At the DFT (r2SCAN) level, ZrGa2O4 (space group P2/m, #10) shows a ρ of 4.84 g/cc and a cohesive energy (E_coh) of 5.80 eV per atom.

According to DFT (r2SCAN), Hg2Ag3 (space group R-3m, #166) (non-spin-polarized) has a ρ of 12.08 g/cc, a cohesive energy (E_coh) of 1.86 eV per atom and a density of states at the Fermi level of 0.265 per eV per atom. Measurements on Ag1.2Hg0.8 (alloy, paraschachnerite, Cmcm) find a density of 12.98 g/cm³ (calculated from X-ray cell).

According to DFT (r2SCAN), ScCd2NaTe4 (space group P-3m1, #164) has a ρ of 5.18 g/cc, a signed distance to the hull of all other phases (positive above) of 43 meV per atom and a cohesive energy (E_coh) of 2.99 eV per atom.

According to DFT (r2SCAN), PtLi2O2 (space group Immm, #71) has a ρ of 7.66 g/cc, a signed distance to the hull of all other phases (positive above) of 27 meV per atom and a cohesive energy (E_coh) of 4.37 eV per atom.